formula; space group; case; theory; strain energy [meV per atom]; uniaxial stress (tension positive) [GPa]
AlTiNbO₆; P4₂nm, No. 102; under uniaxial strain of +1% in the [110] direction; MACE-MPA-0 (machine-learned potential); 1.137; 3.393